| formula | symmetry | system | theory | result |
|---|---|---|---|---|
| Al3PAs2 | P3m1 | (11-20) surface, 9.9 Å film | GGA-PBEsol | ionization potential 5.46 eV |
| tetragonal TaZrC<sub>2</sub> | #123 | neutral O interstitial (O<sub>i</sub>), under -1.6% of biaxial strain in the (001) plane, 32-atom cell, from the pure elements | GGA-PBE | E<sub>form</sub> 1.93 eV |